DFT results

1. (111) face of TiN with a full O adlayer, one-third H-capped, occupying the positions of the missing next N layer, F atom (in C4HF5, which has no bond to the surface; bonded to C; F-C 1.32 Å; one of 4 alike) of reacted hexafluorobutadiene (split into C4HF5 (with H from the slab, with no bond to the surface) and HF (with H from the slab, with no bond to the surface)), areal coverage of 1.08 per square nanometer: PBEsol ΔSCF on r²SCAN+rVV10 geometries (remark: not checked against measurements; an idealized termination; other products may be lower) ΔE$_{B}$(F 1s) + Φ(adsorbate-free surface), relative to gaseous C$_{4}$F$_{6}$ F bonded to C at 1.31 Å -3.64 eV
2. bare (-111) surface of monoclinic ZrO$_{2}$, F atom (bonded to 2 Zr of the surface) of reacted hexafluorobutadiene (split into C4F4 (on O and Zr) and 2 × F (on Zr)), areal coverage of 0.75 per square nanometer: HSE06 ΔSCF on r²SCAN+rVV10 geometries (remark: not checked against measurements; other products may be lower) F 1s CLS relative to the F atom bonded to C in gas-phase C$_{4}$F$_{6}$, d(F–C) 1.35 Å -4.81 eV
3. hydroxylated anatase TiO$_{2}$(001) at a terminal OH coverage of 4.7 nm⁻², F atom (bonded to 2 Ti of the surface) of reacted HF (split into F (on Ti) and H (on O)), areal coverage of 0.78 per square nanometer: HSE06 ΔSCF on r²SCAN+rVV10 geometries (remark: not checked against measurements; the real surface's full reconstruction is left out; other products may be lower) F 1s binding energy minus that of F bonded to H in gaseous HF -5.08 eV
4. Si(100)-(2×1) with two H atoms per dimer, one at each end, F atom (bonded to Si of the surface; one of 3 alike) of reacted ClF3 (split into Cl (on Si) and 3 × F (on Si)), areal coverage of 0.85 per square nanometer: PBEsol ΔSCF on r²SCAN+rVV10 geometries (remark: not checked against measurements; other products may be lower) ΔBE F 1s vs. gaseous ClF$_{3}$ reference averaged over 3 F atoms bonded to Cl -2.56 eV
5. α-cristobalite SiO2(101) with 4.9 single silanols per nm², F atom (bonded to Si of the surface) of adsorbed atomic F, coverage 0.61 per nm²: r²SCAN ΔSCF on r²SCAN+rVV10 geometries (remark: not checked against measurements; at best metastable, as a reacted form is lower; a bond of the surface opens) F 1s binding energy minus that of F bonded to H in gaseous HF -1.98 eV, ΔBE_initial(F 1s) vs. F bonded to H in HF(g) 0.20 eV, final-state contribution to the F 1s core-level shift relative to F bonded to H in gas-phase HF -2.18 eV
6. monoclinic hafnium oxide, F$_{\mathrm{O}}$-S$_{\mathrm{O}}$ associate, charge -1, on the O site with 3 Hf at 2.04 to 2.14 Å, atom: F with 3 Hf at 2.12 to 2.36 Å, 5 O at 2.47 to 2.68 Å and 1 S at 2.65 Å, part of the defect: HSE06 ΔSCF on r²SCAN geometries (remark: such values missed their lab check, which had only other elements) F 1s core-level shift with respect to F_O in the +1 charge state -1.32 eV
7. bare CoSi2(111), ending in a Si-Co-Si trilayer, F atom (bonded to Si of the surface; one of 3 alike) of reacted ClF3 (split into Cl (on Si) and 3 × F (on Si)), coverage 0.91 per nm²: r²SCAN ΔSCF on r²SCAN+rVV10 geometries (remark: not checked against measurements; other products may be lower) ΔE$_{B}$(F 1s) + Φ(adsorbate-free surface), relative to the average over 3 F bonded to Cl in gaseous ClF$_{3}$ -2.87 eV, initial-state part of the F 1s shift (relative to F bonded to Cl in gaseous ClF3, a mean over 3 such atoms, after adding the adsorbate-free surface's work function) -1.03 eV, final-state (screening) part of the F 1s shift (relative to F bonded to Cl in gaseous ClF3, a mean over 3 such atoms, after adding the adsorbate-free surface's work function) -1.84 eV
8. clean AlN(10-10), F atom (bonded to C; F-C 1.34 Å; one of 6 alike) of intact adsorbed octafluorocyclobutane, areal coverage of 1.08 per square nanometer: HSE06 ΔSCF on r²SCAN+rVV10 geometries (remark: not checked against measurements; less sure, as electrons probably drifted into a level that the hole pulls down) F 1s binding energy minus that of F bonded to C in gaseous C$_{4}$F$_{8}$ -0.50 eV